Calculated properties

Q: What does HSE06 give for the (001) GePtYb surface (space group Pnma) (11.2 Å thick film) (remark: doubtful: it includes the strain energy of another functional's geometry)?
A: The surface formation energy is 1.23 J/m2.

Q: What does TM give for a neutral Ti-on-Hf antisite in Hf2TiPt9 (space group P4/mmm) (24-atom cell, from the pure elements) (remark: doubtful: it includes the strain energy of another functional's geometry)?
A: The E_f is 1.07 eV.